First-principles data

AlSb (F-43m) with C replacing 1.56% of the Al atoms (2.7×10²⁰ cm⁻³) (periodic array of neutral dopants, at the undoped r2SCAN+rVV10 lattice, no spin-orbit coupling) was studied in r2SCAN (remark: not checked against measurements), where its ratio of doped to pristine conduction band velocity where E_F would lie with one electron per dopant, corrected for the array's zone folding equals 0.89, its retained spectral weight (unfolded conduction band, at the level for 1 electron/dopant) equals 74 %, its C contribution to the conduction band at the energy reached by filling it with one electron per dopant equals 5.7 % and its projected weight of the undoped conduction band on the atom to be replaced, at the level one electron per dopant would reach equals 0.7 %.
A Cu_i center in luzonite Ga0.75Al0.25As in P-43m, cubic (an ordered alloy) was studied in r2SCAN (remark: the guest may have taken a host atom's site), where its copper Bader net charge at a total defect charge of -1 equals 0.16 e.
Within LAK on r2SCAN geometries, an O atom (bonded to 1 Ga and 3 Zn; 3.39 Å from the defect) at interstitial H (charge +1; as a hydroxyl; nearest metals Zn at 2.4 Å, Zn at 2.6 Å, Zn at 3.1 Å, Ga at 3.1 Å and Zn at 3.1 Å) in amorphous gallium-zinc oxide (1:5 Ga:Zn) (remark: such values missed their lab check; a learned potential made the glass; the sign means little, as η is near 1) is found to have a ¹⁷O quadrupolar coupling constant C_Q of 3.05 MHz.
Cleavage along the (110) plane of Cu1 Zn1 in Pm-3m, cubic was studied in r2SCAN (remark: this method missed its lab check; leaves out plastic flow and lattice trapping), where its mode I critical stress intensity factor from the Griffith criterion, minimized over crack-front directions equals 0.482 MPa m^0.5 and its maximum Griffith mode-I fracture toughness over crack-front directions equals 0.709 MPa m^0.5.
A Cr_Ru center in Al1 Ru1 in Pm-3m, cubic (rich limits set by the pure elements or spontaneous vacancies, ignoring other compounds) was studied in PBEsol on r2SCAN geometries (remark: not checked against measurements), where its solution energy of Cr under Ru-rich conditions, relative to bulk Cr equals 1.12 eV and its solution energy of Cr under Al-rich conditions, relative to bulk Cr equals -0.14 eV.
The recoil ejection of H from the surface of (100) silicon substrate, originally bare with buckled dimers in a p(2×2) pattern, that has taken up 6.8 × 10¹⁴ H atoms cm⁻² (kick along the outward normal to the H atom, which has 1 H-Si bond to the surface and is outermost, 1.18 nm² cell at 0 K, one trajectory after a recoil of 3.707 eV) was studied in r2SCAN molecular dynamics, where its normal component of the H kinetic energy after 2.13 fs equals 2.62 eV, its normal component of the H kinetic energy after 4.92 fs equals 1.22 eV, its normal component of the H kinetic energy after 9.08 fs equals 0.53 eV and its normal component of the H kinetic energy after 15 fs equals 0.26 eV.
a C dangling bond (backed by three C, a C on a Si site of the top layer) with added NH2 near the interface of SiO2 on the polar faces of 4H-SiC (model 4) (1.1 Å into the 4H-SiC from interface 1, the Si face, (0001), of 4H-SiC against SiO2) was studied in TASK (remark: one site in one model; shallow levels aren't counted; a lower structure may be missing; the defect moves or rebonds away from this site; its depth differs with its charge), where its q(E_F = E_VBM), 4H-SiC equals 1 e and its stable charge q for a Fermi energy at the 4H-SiC conduction-band edge equals 0.00 e.
Within HSE06, a Ga_In center in bixbyite In2O3 in Ia-3, cubic (on the 8a site with 6 O neighbours at a mean 2.18 Å) (remark: a further charge may be stable) is found to have a stable dopant charge state q (the only one) of 0.00 e.